DFT results

Compound; Space group; Functional; Remark; CBM effective mass [m₀]
tetragonal SrLi₂Te₂; #139; PBEsol; doubtful; 0.33
rhombohedral Ba₃Mg₃SbAs₂H₃; #146; r²SCAN+D3(BJ); -; 0.38
trigonal SnPtS₄; #164; LDA; -; 0.43
monoclinic MnZnCl₂; #12; r²SCAN; doubtful; 2.13
tetragonal ordered AuAl₀.₅Ga₀.₅S₂; #82; PBEsol; -; 0.08
Li3Ba2SrP3; R32; GAM; -; 0.16
trigonal LaTiBiO₆; #149; r²SCAN; -; 0.64
monoclinic SrNbSbO₆; #8; r²SCAN; doubtful; 4.29
rhombohedral PbB₂GeO₆; #148; r²SCAN; -; 0.58
hexagonal KBrF₂; #194; r²SCAN+D3(BJ); -; 1.07
Ga3Al3P4Sb2; Pmm2; PBEsol; doubtful; 0.31
tetragonal Ti₃Pt₃Ge₂Si; #119; LDA (VWN); doubtful; 0.52
triclinic ordered BeZn₁.₅Cd₀.₅SeSTe; #1; HSE06; -; 0.18
trigonal GaAsSiS; #156; HSE06+D3(BJ); -; 0.39
ScIn2AlN4; Amm2; r²SCAN; -; 0.21
stannite Cu₂HgGeTe₄; -; HSE06; doubtful; 0.04
NaCuC2; P4/mmm; HISS+SOC; -; 0.39
monoclinic PbP₂O₆; #12; PBEsol+U; doubtful; 0.58
tetragonal MgAg₂SnS₄; #82; PBEsol; -; 0.14
GaAl4P3As2; R3m; HSE06; -; 0.33
monoclinic Sr₂BaPbTe₄; #10; HLE16; doubtful; 0.39
triclinic BaSr₂Pb₃Se₅S; #1; PBEsol; -; 0.22
FeGa2; Fddd; r²SCAN+rVV10; -; 4.64
monoclinic ordered Mg₀.₂₅Cd₀.₅Hg₀.₂₅Te; #6; BEEF-vdW; -; 0.05